Simulation summary

Crystal & Method & Remark & Activation barrier from the separately adsorbed reactants [eV] \\
\hline
reaction Ru(EtCp)2* + O* → Ru(EtCp)* + cyclo[C(CH2CH3)(O)CHCHCHCH]* on Ru(10-15) & r2SCAN+rVV10//rev-vdW-DF2 & the same calculation in rev-vdW-DF2 missed its lab check; a much lower path may exist; only an estimate, as no saddle converged & 1.63 \\